DFT results

formula & symmetry & case & functional & remark & result \\
\hline
Ta2MoCo9 & R-3m & - & PBEsol & - & lattice constant a 5.063 Å; lattice constant c 18.42 Å; density 12.04 g/cm³; mean distance to the nearest neighbour 2.452 Å; shortest distance from Mo to its first shell of neighbours 2.527 Å; longest distance from Mo to its first shell of neighbours 2.532 Å \\
ScTaO4 & P-4m2 & - & PBEsol & - & hole mass (harmonic mean over directions) 1.201 m_e \\
rhombohedral Hf$_{3}$Si$_{3}$N$_{8}$ & No. 146 & - & TPSS & - & hole mass (harmonic mean over directions) 1.583 m_e \\
NaCl-type LiH & - & biaxially strained by -1% in the (001) plane & HSE06@PBE & - & calculated smallest direct gap 3.910 eV \\
S$_2$Se$_2$VW & P3m1, #156 & at a pressure of 1.5 GPa & LDA & - & density of states within about 0.2 eV of the Fermi level 0.370 states/eV per atom; spin polarisation near the Fermi level -27.44 %; largest spin moment on one atom 0.632 μB \\
trigonal ordered MoS$_{0.5}$Se$_{1.5}$ & No. 156 & biaxially strained by -1% in the (0001) plane & GW (G0W0@PBE) & - & calculated band gap 1.25 eV \\
monoclinic AuCu$_{2}$AsSe$_{3}$S & No. 8 & - & PBE & - & volume 22.7 Å³ per atom \\
InAlN2 & P-6m2 & - & r2SCAN & without LO-TO splitting & highest zone-center phonon 683 cm⁻¹ \\
hexagonal Nb$_{3}$CN$_{2}$ & No. 187 & biaxially strained by -1.5% in the (0001) plane & PBE & - & lattice constant a 2.946 Å; lattice constant c 8.653 Å; density 8.137 g/cm³; mean distance to the nearest neighbour 2.217 Å; shortest distance from C to its first shell of neighbours 2.222 Å; longest distance from C to its first shell of neighbours 2.222 Å \\
BaCaHf2O6 & Fm-3m & on the lattice of BaCaTi2O6 & LDA & - & calculated band gap 3.61 eV \\
alpha-quartz BeF$_{2}$ & No. 152 & +0.75% [11$\bar{2}$0]/[0001] shear strain & PBE & - & static dielectric constant 3.4 \\
tetragonal RbKMg$_{2}$F$_{6}$ & No. 123 & biaxially strained by -2.4% in the (001) plane & HSE06@PBE & - & calculated band gap 9.80 eV \\